First-principles data

compound  case  method  remark  thermochemical reaction threshold ΔE(0 K) [eV]
dissociative ionization of gaseous CF3SH into CF3S + H⁺ + 2 e⁻ by electron impact  parent molecule: trifluoromethanethiol  ωB97M-V//ωB97X-D3(BJ)  not checked against measurements  17.31
dissociative ionization of gas-phase CF3CF2CH3 by electron impact to give CH3CFCF3⁺ + F + 2e⁻  parent molecule: 1,1,1,2,2-pentafluoropropane  PBE0-D3(BJ)//ωB97X-D3(BJ)  -  13.45
reaction Si(NC4H8)(g) + e⁻ → Si(g) + NC4H8⁺(g, rearranged) + 2e⁻  ligand: pyrrolidino  ωB97M-V//ωB97X-D3(BJ)  not checked against measurements  9.07
the gas-phase dissociative ionization e⁻ + CuBr2 → CuBr + Br⁺ + 2 e⁻  -  CCSD(T)//ωB97X-D3(BJ)  not checked against measurements  13.66
gas-phase dissociative ionization e⁻ + nBu → 1-C4H8⁺ + H + 2 e⁻  parent molecule: butyl radical  B2GP-PLYP-D3(BJ)//ωB97X-D3(BJ)  not checked against measurements  10.73
gas-phase dissociative ionization e⁻ + Ag(CNMe) → Ag⁺ + CNMe + 2 e⁻  CNMe: methyl isocyanide  CCSD(T)//ωB97X-D3(BJ)  not checked against measurements  7.85
gas-phase dissociative ionization e⁻ + TeH(iPr) → Te(iPr) + H⁺ + 2 e⁻  -  B2GP-PLYP-D3(BJ)//ωB97X-D3(BJ)  not checked against measurements; a structure keeps a stray imaginary mode  16.20
gas-phase dissociative electron attachment e⁻ + Mo(OMe)4 → Mo(OMe)3 + OCH3⁻  -  ωB97M-V//ωB97X-D3(BJ)  not checked against measurements; a ground state's spin is unsure  1.68
the gas-phase ion-pair formation e⁻ + AsHEt → AsH⁻ + C2H5⁺ + e⁻  -  r2SCAN-D4//ωB97X-D3(BJ)  not checked against measurements  9.47
dissociative ionization of gaseous SnCl(OH)2 into Sn(OH)2 + Cl⁺ + 2 e⁻ by electron impact  -  ωB97M-V//ωB97X-D3(BJ)  not checked against measurements  14.80
gas-phase dissociative ionization e⁻ + PH(iPr) → PH + iPr⁺ + 2 e⁻  -  r2SCAN-D4//ωB97X-D3(BJ)  not checked against measurements  9.87
gas-phase dissociative ionization e⁻ + MoCl4(OEt) → MoCl3(OEt) + Cl⁺ + 2 e⁻  -  r2SCAN-D4//ωB97X-D3(BJ)  not checked against measurements  15.65